- self-trapped holes (a peroxide at charge +2) in amorphous InGaZnO4 (cooled at 3 K/ps), on atoms within a few Å of an O site at the top of the valence band, originally bonded to Ga at 1.86 Å, Zn at 1.88 Å, In at 2.10 Å, Zn at 2.15 Å: HSE06 (relaxed in HSE06) (remark: a learned potential made the glass; not checked against measurements, and a related check on crystals missed; one site in one model) (2+/0) defect level below the bottom of the conduction band 1.56 eV, (2+/+) defect level below the bottom of the conduction band 1.04 eV, (+/0) defect level below the bottom of the conduction band 2.07 eV, (2+/0) defect level above the top of the valence band 1.11 eV, (2+/+) defect level above the top of the valence band 1.62 eV, (+/0) defect level above the top of the valence band 0.60 eV